First-principles data

A pair made of H in an interstitial position and a Hf atom occupying a Ge lattice site in α-quartz GeO2 (space group P3121, no. 152) (charge +1, C1 symmetry, local vibrational mode: the highest of 3, mainly a stretch of O-H) was studied in r²SCAN (remark: rough, as the stretch pulls hard on its neighbours), where its isotope shift of the harmonic wavenumber (D in place of the defect's H) equals -767.6 cm-1, its harmonic H/D wavenumber ratio (D in place of the defect's H) equals 1.368 and its isotope shift of the harmonic wavenumber (¹⁸O in place of ¹⁶O at an O 1.01 Å from the defect's H) equals -10.3 cm-1. Within r²SCAN, a pair made of interstitial C and interstitial C in 4H-SiC (4H polytype, charge +1, Cs symmetry, local vibrational mode: the 3rd highest of 4, shared by the defect's C and C) is found to have an isotope shift of the harmonic wavenumber (¹³C in place of ¹²C at both of the defect's C) of -32.9 cm-1. Within r²SCAN, a pair made of Be in an interstitial position and a B atom occupying a Ga lattice site in wurtzite GaN (charge 0, C1 but nearly Cs symmetry, local vibrational mode: the 6th highest of 13, mostly of atoms other than the defect's B and Be) (remark: may lie within the host's longitudinal optical band) is found to have an isotope shift of the harmonic wavenumber (¹⁰B in place of ¹¹B at the defect's B) of 1.2 cm-1. A pair made of a P-on-In antisite and a Mg atom occupying an In lattice site in ZB InP (charge 0, C1 symmetry, local vibrational mode: the 8th highest of 12 found about its light atoms, in a phonon gap) was studied in r²SCAN (remark: its lab check passed, but had no case like this; further local modes may be missing), where its isotope shift of the harmonic wavenumber (²⁶Mg in place of ²⁴Mg at the defect's Mg) equals -1.7 cm-1. Within r²SCAN, a Li atom occupying an In lattice site in bixbyite In2O3 (space group Ia-3, no. 206) (charge 0, C2 symmetry, local vibrational mode: the highest of 3, mainly a stretch of O-O) (remark: its lab check passed, but had no case like this) is found to have an isotope shift of the harmonic wavenumber (¹⁸O in place of ¹⁶O at the defect's O) of -22.7 cm-1 and an isotope shift of the harmonic wavenumber (¹⁸O in place of ¹⁶O at an O 1.51 Å from the defect's O) of -22.7 cm-1.